Simulation summary

According to r2SCAN+rVV10 with HSE06 band edges, a Ni atom occupying an Al lattice site in Sr2AlGeP (P21/m) (under the most favorable growth conditions for the defect) has a defect formation energy at mid-gap of 2.42 eV.
At the r²SCAN level, Ba and Ge on each other's sites in Ba3Ge4 (Cmmm) (charge: 0) (remark: ends as another defect, in which an exchanged atom lies far from the site that it was given) shows an energy required to interchange two atoms on nearby lattice sites of 2.63 eV.
According to HSE06, a (001) slab of Mg30CdZnO32 (magnesium cadmium zinc oxide) (P4/mmm) (Mg8O7-terminated, with O beneath, from the bulk band edges) has a conduction band minimum below the vacuum level of 0.13 eV.
According to HSE06, a (0001) slab of SrIr2P2 (strontium iridium phosphide) (P3221) (terminated by half a layer of Ir, with P beneath, from the bulk band edges) has an ionization potential of 4.07 eV.
According to r²SCAN, a small electron polaron in TiSnO4 (titanium tin oxide) (I41md) has a trapping energy E_trap of 0.11 eV, a level position below the CBM of 0.85 eV, a lattice distortion energy of 0.74 eV and a barrier height for site-to-site hopping of 0.11 eV.
At the r2SCAN+rVV10 level, a (101) slab of Ba3Zr2Se7 (barium zirconium selenide) (I4/mmm) (terminated by half a layer of Ba, with Se beneath) shows a shift of the outer Ba atoms toward the vacuum, relative to the slab midplane of -0.63 Å.
At the r2SCAN with HSE06 band edges level, a C atom occupying a N lattice site in LaCuHf2N4 (lanthanum copper hafnium nitride) (Cmcm) (Wyckoff position 4a at (0, 0, 0), chemical potentials set by the host's decomposition phases) (remark: further charges may be stable) shows a defect formation energy at mid-gap of 4.11 eV.
According to r²SCAN, a (111) slab of Mg-In compound Mg5In3 (Fmmm) (terminated by half a layer of Mg, with In, Mg and Mg beneath) has a work function of 3.84 eV.
At the r2SCAN with HSE06 band edges level, an O interstitial in Lu3Ga5O12 garnet (under the most favorable growth conditions for the defect) shows a ΔE_f(q = +2) with the Fermi energy at the VBM of 1.93 eV, a ΔE_f(q = +1) with the Fermi energy at the VBM of 2.10 eV, a ΔE_f(q = 0) with the Fermi energy at the VBM of 3.23 eV, a ΔE_f(q = -1) with the Fermi energy at the VBM of 6.69 eV and a ΔE_f(q = -2) with the Fermi energy at the VBM of 9.87 eV.
According to r²SCAN, Ca2Sb2O2Se3(110) (C2/m) (Se-terminated, with SbO beneath) has a shift of the outer Se atoms toward the vacuum, relative to the slab midplane of -0.09 Å.
At the HSE06 level, 6-MnP4(001) (P-1) (P-terminated, with P and Mn beneath, from the bulk band edges) shows an ionization potential of 6.27 eV.
At the r2SCAN+rVV10 level, the (001) surface of AlOCl (Pmmn) (ending in Cl over Al) shows a calculated energy gap at the surface of 6.64 eV.
At the r²SCAN level, a random solid solution of Co2MnGe0.25Ga0.75 (Fm-3m) shows an avg. NN spacing (Co–Ge) of 2.44 Å and an avg. NN spacing (Co–Ga) of 2.46 Å.
According to r2SCAN+rVV10, a (001) slab of MoTe2 (molybdenum telluride) (Cmce) (Te-terminated, with Mo, pattern: 1 of 2 that end so beneath, from the bulk band edges) has an ionization potential of 5.00 eV. In the lab, MoTe2 (P63/mmc) shows an ionisation energy of 4.9 eV ((0001) face, photoemission).
At the HSE06 level, kieserite-type ZnSeO4·H2O(010) (terminated by half a layer of Zn, with 2 O beneath, from the bulk band edges) shows a conduction band minimum below the vacuum level of 4.40 eV.
At the r2SCAN+rVV10 level, TeO2(110) (C2/c) (O-terminated, with Te beneath, from the bulk band edges) shows an ionization potential of 5.80 eV.
According to HSE06, an In atom occupying a Sn lattice site next to a vacancy on the O sublattice in rutile SnO2 has a binding energy E_b (energy cost of separating the pair) for E_F at the VBM of 0.43 eV, a binding energy E_b (energy cost of separating the pair) for E_F at midgap of 1.23 eV, a binding energy E_b (energy cost of separating the pair) for E_F at the CBM of 0.42 eV and a binding energy E_b (energy cost of separating the pair) for neutral pair from neutral constituents of 2.73 eV.
At the HSE06 level, Ga on Sn's site next to Y on Sn's site in α-SnO (P4/nmm) shows a (2+/0) level relative to the valence band maximum of 0.32 eV and a (2+/0) level's depth below the conduction band minimum of 0.29 eV.
At the r²SCAN level, a (100) slab of Mg-Ta-Al compound Mg3Ta2Al18 (Fd-3m) (MgAl4-terminated, with 2 Al beneath and, on the other side, terminated by 2 Al, with 4 Al beneath) shows an avg. surface energy γ_s of 1.30 J/m^2 and an isotropic part of the mean tensile surface stress of 0.9 N/m.
According to HSE06, a vacancy on the Cu sublattice in Cu2HgSnTe4 (copper mercury tin telluride) (I-42m) has a (0/-) level relative to the valence band maximum of 0.03 eV and a (0/-) level's depth below the conduction band minimum of 0.36 eV.
According to HSE06, a H interstitial defect in SrZr(PO4)2 (P-1) has a (+/-) level relative to the valence band maximum of 4.44 eV and a (+/-) level's depth below the conduction band minimum of 1.66 eV.
At the HSE06 level, ordered AgAlTe1.5Se0.5(001) (C2) (Te-terminated, with Al beneath, from the bulk band edges) shows a conduction band minimum below the vacuum level of 3.79 eV.
At the r2SCAN+rVV10 level, a self-trapped hole in CaAl2Te4 (P4/nbm) (remark: no self-trapped carrier was found) shows a trapping energy E_trap of 0.00 eV.
At the r²SCAN level, a (100) slab of Co-Ru compound CoRu (Pmma) (CoRu-terminated, with CoRu beneath) shows a shift of the outer Co atoms toward the vacuum, relative to the slab midplane of -0.05 Å and a shift of the outer Ru atoms toward the vacuum, relative to the slab midplane of -0.04 Å.
At the r²SCAN level, c-ZrO2(211) (terminated by half a layer of ZrO2, with ZrO2 beneath) shows a filled surface-state position with respect to the VB maximum of 0.17 eV and a mean tensile surface stress (τ_11 + τ_22)/2 of 1.1 N/m.
At the HSE06 level, a (011) slab of Rb2ZnI4 (rubidium zinc iodide) (P21/m) (Rb-terminated, with I beneath, from the bulk band edges) shows an ionization potential of 6.03 eV.
At the r2SCAN with HSE06 band edges level, a H interstitial defect in ordered CdSiAs0.5P1.5 (C2) shows a (+/-) level relative to the valence band maximum of 1.23 eV and a (+/-) level's depth below the conduction band minimum of 0.68 eV.
At the r2SCAN+rVV10 with HSE06 band edges level, Te on Sb's site in Ba2GeSb4S10 (P42/mbc) (site 8h at 0.13 0.41 0) (remark: further charges may be stable) shows a (+/-) level relative to the valence band maximum of 1.03 eV and a (+/-) level's depth below the conduction band minimum of 0.83 eV.
According to r2SCAN+rVV10, Sb3AsSe6(10-1) (P21/m) (Se-terminated, with Sb beneath) has a surface energy per unit area of 0.26 J/m^2.
According to r²SCAN, the (100) surface of spinel ZnIn2O4 (Fd-3m) (ending in half a plane of Zn over In2O4, from the bulk band edges) has a conduction band minimum below the vacuum level of 4.35 eV.
According to r²SCAN, interstitial H next to interstitial H in HfZrO4 (Pc) (an ordered alloy) has a (2+/0) level relative to the valence band maximum of 2.96 eV and a (0/2-) level relative to the valence band maximum of 3.18 eV.
At the r2SCAN with HSE06 band edges level, Cu on the vanadium site in ilmenite-type CuVO3 (R-3) (remark: further charges may be stable) shows a number of unpaired electrons (q = -1) of 1, a number of unpaired electrons (q = -2) of 2, a number of unpaired electrons (q = -3) of 1 and a number of unpaired electrons (q = -4) of 0.00.